First-principles data

* HgPb2Cl4 (C2/m), with the lattice vectors of HgPb2Br4: DFT (PBEsol) computed smallest direct gap 1.934 eV
* Ca2Zn3O5 (R3m): DFT-LDA computed smallest direct gap 1.247 eV
* Ag2ZnPbSe4 (I-4), on the lattice of Ag2ZnGeSe4: HSE06 hybrid DFT computed smallest direct gap 0.301 eV
* Al2WO6 (P-31m), at 7.5 GPa: r2SCAN meta-GGA computed smallest direct gap 3.341 eV
* ordered In0.5Ga0.5P0.5As0.5 (Pmm2): MN15 computed smallest direct gap 2.371 eV
* Mg6BeSe3Te4 (R3m): HSE06 hybrid DFT computed smallest direct gap 2.678 eV
* Ga2AlP2As (Cm), -0.8% uniaxial strain along [100]: r²SCAN+rVV10 computed smallest direct gap 1.776 eV
* CsNbS2 (P-6m2): HSE03 computed smallest direct gap 1.193 eV
* AgCuInGaTe4 (I-4): HSE06 hybrid DFT computed smallest direct gap 1.090 eV
* ordered In0.25Al0.75Sb0.5P0.5 (P3m1), uniaxial strain ε = +1.5% along [1-100]: DD-RSH-CAM computed smallest direct gap 0.677 eV
* ordered LiMg0.5Cd0.5N (R3m), with the lattice vectors of Li2MgZnN2: HSE06 hybrid DFT computed smallest direct gap 2.002 eV
* ordered In0.75Ga0.25Se0.75S0.25 (Cm), +1.5% [001] uniaxial strain, lateral dimensions fixed: HISS computed smallest direct gap 1.586 eV